First-principles data

compound; space group; case; theory; result; measured
CoNiSi₄; R3̄m, #166; -; r²SCAN; formation energy -0.42 eV atom⁻¹; -
Na6GaAs3; P21/c; (010) surface; r2SCAN+rVV10; E_surf 0.46 J/m^2; -
SbTe₂; P3̄m1, #164; (011̄1) slab; r2SCAN+D4; E_surf 0.25 J/m^2; -
Al₄SnBi₂Te; I4̄2m, #121; -; r2SCAN+rVV10; volume per atom 30.9 Å³/atom; -
Sc₂Hf₃Ge₄; Pnma, #62; -; r2SCAN+rVV10; "rigidity modulus 64 GPa; tensile modulus 163 GPa"; -
rhombohedral InSe; -; -; rev-vdW-DF2; formation energy -0.49 eV atom⁻¹; formation enthalpy -118 kJ/mol (rhombohedral, 298 K)
Bi₃AlS₆; P2₁/m, #11; -; G0W0 from r2SCAN (with r2SCAN's spin-orbit coupling added); "calculated smallest direct gap from G0W0 with spin-orbit coupling 1.86 eV; calculated difference between the direct and fundamental band gaps (G0W0+SOC) 0.12 eV"; -
Sr₂ZnWO₆; P2₁/c, #14; -; HSE; formation energy -2.50 eV atom⁻¹; -
SrCu5Ga7; Imm2; -; r²SCAN; volume per atom 15.3 Å³/atom; -
MgPdCd; P63/mmc; -; r²SCAN; "ρ_calc 7.71 g/cm3; formation energy ΔEcp relative to the most competing phases 28 meV atom⁻¹; energy of cohesion 2.75 eV atom⁻¹; total DOS at the Fermi energy 0.34 per eV per atom"; -
TiZn8In7P8S8; R3m; -; B3LYP; calculated electronic band gap 1.59 eV; -
La₃RhIr; C2/m, #12; (001) slab; RPBE; "H adsorption energy (RPBE) -0.56 eV; RPBE Ead(CH₃) 0.51 eV; RPBE adsorption energy of H relative to that of CH₃ -1.07 eV"; -
MgB₉N; R3̄m, #166; Cl at an interstitial site (Clᵢ); r2SCAN, against HSE06's band edges; "donor ionization energy ΔED from the conduction band edge 0.83 eV; acceptor level position above Ev 1.65 eV; min(ET − EV, EC − ET) for the deepest defect level 0.83 eV"; -
SO₂; Aea2, #41; H at an interstitial site (Hᵢ); the study of a defect in DD-RSH-CAM (with r2SCAN+rVV10's lattice and size correction); "DD-RSH-CAM acceptor ionisation energy of the defect, measured from the valence band edge 6.02 eV; min(ET − EV, EC − ET) for the deepest defect level in DD-RSH-CAM 3.28 eV; DD-RSH-CAM donor level of Hi below the conduction band minimum 3.28 eV; DD-RSH-CAM formation energy of H_i⁺ at the VBM referenced to H₂ gas -3.08 eV"; -
Mn₂FeSi; F4̄3m, #216; -; r²SCAN; formation energy -0.22 eV atom⁻¹; -
RbFe₂Se₃; Cmcm, #63; -; r²SCAN; formation energy -0.81 eV atom⁻¹; -